DFT results

crystal  space group  system  method  remark  result
an extra Sb atom in phosphosilicate glass with one P to eight Si  -  mean over cells' lowest sites  PBEsol on r2SCAN geometries  not checked against measurements; the glass is a bond-switching model; this method may prefer other sites  (+/0) CTL above the VBM 2.72 eV; (0/−) CTL above the VBM 3.46 eV
platinum dialuminide (PtAl2)  #225  fluorite-type structure, under a constant hydrostatic pressure of 8 GPa, in shear on (001) along [110], other stresses relaxed, stress and strain counted from the hydrostatic state  DFT-r2SCAN  not checked against measurements; approximate; only a few wavevectors were tested  true stress at the onset of the first instability (soft phonon mode) 4.20 GPa; engineering shear strain γ at first instability 8.7 %
gas-phase ligand-exchange reaction IrCl3 + SiH(CH3)3 → IrHCl2 + SiCl(CH3)3  -  -  ωB97X-D3(BJ)  -  entropy of the transition state of step 2 in the 2-step triplet path relative to the isolated reactants at 298 K and 1 bar -173.0 J/(mol K); zero-point contribution to the transition-state enthalpy relative to the separated reactants, triplet path, step 2 of 2 4.2 kJ/mol
amorphous In-Zn-O with In:Zn = 1:1  -  O atom (bonded to 3 In and 1 Zn at 1.94 to 2.24 Å), defect-free, quenched sample 6  HSE06 on r2SCAN geometries  such values missed their lab check; a learned potential made the glass  ¹⁷O C_Q 2.64 MHz
cobalt (Co)  #225  surface step with line direction [010] on the (100) plane, unreconstructed, one layer high, from the vicinal (501) surface with terraces 8.7 Å wide  RPBE on rescaled PBEsol geometries  the same calculation in r2SCAN+rVV10 missed its lab check  formation energy per step-edge period 367 meV; step formation energy β per unit length 103.3 meV/Å
interstitial F in amorphous Ga-Zn-O with an Ga/Zn atomic ratio of 2/1  -  -  DFT-r2SCAN  a learned potential made the glass; not checked against measurements; a lower hop is often missed; one hop doesn't show how mobile it is  site-to-site σ of the lowest single-hop barrier, F moving in charge state -1 0.32 eV
bulk BAs (F-43m) in which Zn substitutes for 3.12% of the B (N_Zn = 1.1×10²¹ cm⁻³)  -  periodic array of neutral dopants, at the undoped r2SCAN lattice  DFT-r2SCAN  not checked against measurements  average relative lattice constant change expected on relaxing the supercell 0.540 %; Δa/a per unit doping concentration 4.73 Å^3; calculated bandgap shift caused solely by the dopants' lattice strain 0.017 eV
solution-phase ionization [Mn(C6H5O7)(H2O)4]⁻ + H2O ⇄ [Mn(C6H5O7)(OH)(H2O)4]²⁻ + H⁺ (solvent: water)  -  ligand, in any protonation state: citrate  ωB97M-V/SMD//B3LYP-D4 with 12 explicit outer waters  this method missed its lab check; the method's mean absolute error on like measurements is 1.6 log units  acid dissociation constant (pKa) at 25 °C 14.1; standard Gibbs free energy of reaction at 25 °C 80.3 kJ/mol